Computed values

gaseous LuMe3 (name: trimethyllutetium) was studied in binary-encounter-Bethe (BEB) theory on G0W0 levels//ωB97X-D3(BJ) (remark: not checked against measurements), where its total electron impact ionisation cross-section at 10 eV equals 0.372 Å², its total electron impact ionisation cross-section at 12 eV equals 1.24 Å², its total electron impact ionisation cross-section at 15 eV equals 3.24 Å², its total electron impact ionisation cross-section at 20 eV equals 6.80 Å², its total electron impact ionisation cross-section at 30 eV equals 11.5 Å² and its total electron impact ionisation cross-section at 50 eV equals 15.0 Å². Within r2SCAN ΔSCF on r2SCAN+rVV10 geometries, a C atom (in C4H13N2Si; bonded to 3 H and N; one of 4 alike) of the adsorbed product of the step Ge-H* + SiH(NMe2)3 → Ge-SiH(NMe2)2* + HNMe2 on germanium (100) surface in the 2×1 reconstruction with one hydrogen atom bonded to each dimer atom (at a coverage of 0.78/nm²) (remark: not checked against measurements; the product may have lower forms) is found to have a C 1s core-level shift relative to C bonded to 3 H and N in gas-phase SiH(NMe2)3 of -1.12 eV, an initial-state term of the carbon 1s core-level shift (CLS), taking carbon bonded to 3 H and N in an isolated SiH[N(CH₃)₂]₃ molecule as zero of 0.58 eV and a final-state contribution to the C 1s core-level shift vs. C bonded to 3 H and N in gas-phase SiH(NMe2)3 of -1.70 eV. the abstraction reaction BBr3 + GeH3 → BBr2 + GeH3Br in the gas phase was studied in ωB97M-V//ωB97X-D3(BJ), where its Eckart κ(T) for the highest transition state at T = 100 °C equals 1, its Eckart κ(T) for the highest transition state at T = 200 °C equals 1, its Eckart κ(T) for the highest transition state at T = 300 °C equals 1 and its Eckart κ(T) for the highest transition state at T = 400 °C equals 1. Cl adatom on Cl-precovered (8.9 per nm²), Si-terminated Mo3Si(110) (surface cell area 1.35 nm²) was studied in optB88-vdW//rev-vdW-DF2 (remark: the same calculation in rev-vdW-DF2 missed its lab check on clean surfaces; the layer rearranges into a higher form than its reference, and a lower one may exist), where its adsorbate binding energy (negative = attractive) equals -2.03 eV and its shift in adsorption energy vs. the clean surface (positive if weaker) equals 1.29 eV. The V_Ga-Cd_Ga associate in gallium nitride (GaN) (net magnetization 2 μB (q = -2), 1 μB (q = -3)) was studied in DD-r2SCAN (remark: the pair isn't bound at some charges; from an extrapolated curve; such barriers missed their lab check, and real ones can be far lower), where its classical hole capture barrier at charge -3 from the configuration coordinate diagram equals 1.92 eV. the gas-phase dissociative electron attachment e⁻ + ScEt3 → ScEt2 + C2H5⁻ was studied in ωB97M-V//ωB97X-D3(BJ) (remark: not checked against measurements), where its thermodynamic energy threshold E_thr at 0 K equals 3.16 eV. Within PBEsol on r2SCAN geometries, interstitial Ir in TiB2 (P6/mmm) (remark: not checked against measurements; may not be converged with the cell's size; it pushes an atom of B off its site) is found to have an Ir defect formation energy (reference: elemental bulk Ir) of 10.15 eV. Within r2SCAN on HSE06 geometries, the Mg_Si-Mg_Si associate in α-quartz SiO2 (P3_221) (charge -1, spin 1/2, about C1 symmetry, nucleus: O with 1 Si at 1.56 Å and 1 Mg at 1.88 Å, 2.49 Å from the atom with the most spin) (remark: in a test radical the isotropic part was over 25% off the all-electron value) is found to have a ¹⁷O hyperfine coupling (A_xx + A_yy + A_zz)/3 of -18.9 MHz and an axial component of the ¹⁷O hyperfine tensor, (A∥ − A_iso)/2 of -8.49 MHz. Al on Zn's site next to Cu on Zn's site in wurtzite ZnO (P63mc) (charge 0, atom: Al with 4 O at 1.75 to 1.80 Å, part of the defect) was studied in r2SCAN meta-GGA, where its Al Bader charge q (ground state) equals 2.47 e. Within r2SCAN meta-GGA, an O atom (bonded to 3 In and 1 Zn; 3.01 Å from the defect) at an O vacancy with one H 2.9 Å away (charge -1; as H on metal; the missing O was bonded to 2 Ga and 1 Zn; the metals nearest to the vacant site are In at 2.1 Å, In at 2.1 Å, Zn at 2.2 Å, Zn at 3.3 Å and Ga at 3.4 Å) in amorphous phase of In-Ga-Zn-O with 2:1:2 cation stoichiometry (remark: not checked against measurements; a learned potential made the glass; it may ionize in a larger cell; metals trap two of the electrons, and in HSE06 such forms are almost never as stable as charge +1; includes a lasting rearrangement of the glass; without the cell's charged background, about 0.2 eV higher per unit of positive charge; with the core hole its sign may differ) is found to have an initial-state chemical shift of the O 1s binding energy from its mean in the defect-free film of 0.07 eV and a ΔE_B(O 1s, initial state) with respect to the same site in the defect-free cell of 0.22 eV. Within ωB97M-V/C-PCM//B3LYP-D4, Sn–N bond cleavage in SnF3-NHSn(OH)3 (a cluster model of an oxidized tin nitride surface) by H3PO4 in aqueous solution (3 additional explicit H₂O, etchant at 1 mol L⁻¹, path starting with binding of the new group at the metal center) (remark: this method missed its lab check; the change with temperature is unreliable; the metal has fewer neighbors than in many solids, so may react far more easily than its film; the metal may hold too few waters; ωB97M-V's barriers on metals are below measured ones; forms with a further bridge, which can be much lower, were left out) is found to have a log10 k (Eyring, per bond, k in s⁻¹, 80 °C, 1 M etchant) of 0.8 and a log10 k (Eyring, per bond, k in s⁻¹, 160 °C, 1 M etchant) of 2.9. Within r2SCAN meta-GGA, Ta at the coincidence interface of Ru(0001) with N-terminated WC-type TaN(0001) (substituting on the most compressed Ru site, one solute atom per 1.01 nm², matched at 16:13 surface cells, rotated by 13.9°, TaN strained by 2.2% and 2.2%) (remark: not checked against measurements; an idealized interface, with no sites tried inside the TaN) is found to have an E_seg relative to a substitutional site in bulk Ru (negative if bound) of -1.36 eV.